- hexagonal GaHgMn$_{4}$C$_{2}$ (space group P$\bar{6}$m2, No. 187), magnetic ordering: ferromagnetic: AM05 (remark: doubtful: it includes the strain energy of another functional's geometry) ΔE$_{f}$ -0.10 eV/atom
- orthorhombic Ge$_{7}$C (space group Pmm2, No. 25): DFT-HSE06 (remark: doubtful: it includes the strain energy of another functional's geometry) ΔE$_{f}$ 0.29 eV/atom